AM05 gives the (10-10) surface of NbMo2 (space group P-3m1, trigonal) (13.1 Å film) (remark: doubtful: the cells may differ in a second way, such as a distortion that only some of them made, so their differences needn't come from the stated change) a density of states within about 0.2 eV of the Fermi level of 0.899 states/eV per atom.
GGA-PBE gives the (10-11) surface of AuAg2 (space group P-3m1, trigonal) (4.8 Å film) a density of states within about 0.2 eV of the Fermi level of 0.313 states/eV per atom.
PBE+D3(BJ) predicts that a (001)-oriented slab of AlCu (about 13 Å thick (on the ordered crystal's own axes), with Ag for the outermost Cu) has a density of states within about 0.2 eV of the Fermi level of 0.296 states/eV per atom.
r²SCAN+D3(BJ) gives the (11-20) surface of ScGa3C3 (space group P-6m2, hexagonal) (3.4 Å film) a density of states within about 0.2 eV of the Fermi level of 0.453 states/eV per atom.
GGA-PBE predicts that the (110) surface of WMoN (space group I41md, tetragonal) (7.5 Å film) has a density of states within about 0.2 eV of the Fermi level of 0.596 states/eV per atom.
GGA-PBE predicts that Al (space group Fm-3m, cubic) has a density of states within about 0.2 eV of the Fermi level of 0.412 states/eV per atom and a mean Fermi velocity of 14.34 10⁵ m/s.
GGA-PBE gives bcc Fe (space group Im-3m) a density of states within about 0.2 eV of the Fermi level of 0.962 states/eV per atom, a mean Fermi velocity of 3.936 10⁵ m/s, a spin polarisation near the Fermi level of 47.38 % and a largest spin moment on one atom of 2.232 μB. As measured, it has an ordered moment of 2.18 μB (for Fe, net of 3d and 4s parts, neutron diffraction).
GGA-PBEsol predicts that the (11-20) surface of trigonal BaSi2 (8.2 Å film) has a density of states within about 0.2 eV of the Fermi level of 0.383 states/eV per atom.